First-principles data

PBE+D3(BJ) gives neutral Al_P (next to 4 Ga) in ordered Ga₀.₇₅Al₀.₂₅P (space group Pmm2) (32-atom cell, chemical potentials of the pure elements) (remark: doubtful: it includes the strain energy of another functional's geometry) a formation energy E_f of 3.42 eV.
GGA-PBE gives a neutral Pb-on-Ag antisite (6-fold site) in Ag5Pb2O6 (space group P-31m) (26-atom cell, from the pure elements) a formation energy E_f of 0.03 eV.
GGA-PBE gives neutral V_N in ordered Hf₀.₅Zr₀.₅N (space group P-6m2) (36-atom cell, chemical potentials of the pure elements) a formation energy E_f of 3.29 eV.
DFT-LDA predicts that neutral Se_S (next to 3 Nb) in WNbS₂Se₂ (space group P3m1) (24-atom cell, chemical potentials of the pure elements) (remark: doubtful: it includes the strain energy of another functional's geometry) has a formation energy E_f of 0.80 eV.
rev-vdW-DF2 predicts that neutral Bi_Pb in PbBi₂Te₄ (space group R3m) (28-atom cell, chemical potentials of the pure elements) has a formation energy E_f of 0.50 eV.
GGA-PBE gives neutral V_F (site 1 of 3) in Mg₃FeF₈ (space group Cmmm) (24-atom cell, chemical potentials of the pure elements) (remark: doubtful: it includes the strain energy of another functional's geometry) a formation energy E_f of 5.83 eV.
GGA-PBE predicts that neutral V_Cd in ordered CdSe₀.₇₅S₀.₂₅ (space group P-43m) (32-atom cell, chemical potentials of the pure elements) has a formation energy E_f of 3.48 eV.
AM05 predicts that neutral V_Sn in kesterite CZTS (32-atom cell, chemical potentials of the pure elements) (remark: doubtful: it includes the strain energy of another functional's geometry) has a formation energy E_f of 3.32 eV.
GGA-PBE gives neutral As_Al (site 2 of 2) in ordered Ga₀.₂Al₀.₈As (space group Imm2) (30-atom cell, chemical potentials of the pure elements) a formation energy E_f of 2.16 eV.
GGA-PBEsol gives neutral V_Si (site 1 of 6) in Si₂CGe (space group Cm) (36-atom cell, chemical potentials of the pure elements) (remark: doubtful) a formation energy E_f of 0.09 eV.
GGA-PBEsol predicts that a neutral O vacancy (5-fold site) in K3NbO8 (space group I-42m) (24-atom cell, from the pure elements) has a formation energy E_f of 0.00 eV.
PET-MAD-S 1.6 (machine-learned potential) gives neutral In_Sb in In₂SbBi (space group P4mm) (32-atom cell, chemical potentials of the pure elements) (remark: doubtful: it includes the strain energy of another functional's geometry) a formation energy E_f of 0.37 eV.
rev-vdW-DF2 gives neutral V_Te (next to 3 W) in NbWTe₄ (space group P-6m2) (24-atom cell, chemical potentials of the pure elements) a formation energy E_f of 3.18 eV.
r²SCAN predicts that neutral Pb_Te in PbCdSeTe (space group R3m) (28-atom cell, chemical potentials of the pure elements) has a formation energy E_f of 2.21 eV.
PET-OMat-S (machine-learned potential) gives neutral V_Se in Ta₂Se (space group P4/nmm) (in the tantalum-rich limit, using a cell of 24 atoms) (remark: doubtful: it includes the strain energy of another functional's geometry) a formation energy E_f of 1.11 eV.
MACE-MPA-0 (machine-learned potential) predicts that neutral V_Co in TiNbCo₄ (space group F-43m) (24-atom cell, chemical potentials of the pure elements) has a formation energy E_f of 2.01 eV.
GGA-PBE gives neutral V_Sc in a sheet of Sc₂SeTe₂ (35-atom cell, chemical potentials of the pure elements) (remark: doubtful) a formation energy E_f of 4.24 eV.
SevenNet-0+D3(BJ) (machine-learned potential) gives neutral Se_Sn (next to 4 S and 2 Se) in Zr₂Sn₂S₅Se₃ (space group Cm) (24-atom cell, chemical potentials of the pure elements) a formation energy E_f of 2.05 eV.
rev-vdW-DF2 gives a neutral S vacancy (next to 2 Pt and 1 S) in PtPdSe2S2 (space group P-1) (24-atom cell, from the pure elements) a formation energy E_f of 2.99 eV.
GGA-PBEsol predicts that a neutral Li interstitial in wurtzite AlN (space group P63mc) (48-atom cell, from the pure elements) has a formation energy E_f of 3.66 eV.
PET-OMat-S (machine-learned potential) predicts that neutral Sn_Co in La₃Co₄Sn₁₃ (space group Pm-3n) (40-atom cell, chemical potentials of the pure elements) has a formation energy E_f of 2.30 eV.
SevenNet-0+D3(BJ) (machine-learned potential) predicts that neutral V_Al in Cu₂GaAlO₄ (space group C2/m) (+2.4% biaxial (10-10) strain, 32-atom supercell, elemental reference states) has a formation energy E_f of 9.41 eV.
GGA-PBEsol gives neutral V_N (next to 5 Ti and 1 Zr) in ordered Zr₀.₂Ti₀.₈N (space group I4/m) (30-atom cell, chemical potentials of the pure elements) a formation energy E_f of 2.93 eV.
PET-OMat-S (machine-learned potential) predicts that neutral V_N (next to 3 Al and 1 Ga) in ScGaAl₂N₄ (space group Pm) (32-atom cell, chemical potentials of the pure elements) has a formation energy E_f of 3.90 eV.
GGA-PBEsol gives neutral V_Cu in CuSe₂ (copper diselenide) (space group Pa-3) (in the selenium-rich limit, using a cell of 24 atoms) a formation energy E_f of 0.54 eV.
GGA-PBE gives neutral V_Al (next to 3 Al, 1 Ga and 8 Ti) in ordered TiGa₀.₂₅Al₀.₇₅ (space group Cmmm) (32-atom cell, chemical potentials of the pure elements) (remark: doubtful: it includes the strain energy of another functional's geometry) a formation energy E_f of 2.49 eV.
GGA-PBEsol predicts that neutral Fᵢ in Si₄CGe₃ (space group Amm2) (32-atom cell, chemical potentials of the pure elements) has a formation energy E_f of -3.47 eV.
r²SCAN gives neutral Bᵢ in IrCu (space group R-3m) (in the copper-rich limit, using a cell of 32 atoms) a formation energy E_f of -0.03 eV.
MACE-MPA-0 (machine-learned potential) gives neutral V_Ga in luzonite-type Ga₀.₇₅In₀.₂₅P (space group P-43m) (32-atom cell, chemical potentials of the pure elements) a formation energy E_f of 2.53 eV.
SevenNet-l3i5 (machine-learned potential) gives a neutral S interstitial in WMoS4 (space group P-3m1) (48-atom cell, from the pure elements) (remark: doubtful: it includes the strain energy of another functional's geometry) a formation energy E_f of 3.53 eV.
GGA-PBEsol predicts that neutral Se_Ge in BaLiAgGeSe₄ (space group I-4) (32-atom cell, chemical potentials of the pure elements) has a formation energy E_f of 2.21 eV.
PET-MAD-S 1.6 (machine-learned potential) predicts that neutral Iᵢ in La₂Al₂I (space group P6₃/mmc) (40-atom cell, chemical potentials of the pure elements) has a formation energy E_f of 0.41 eV.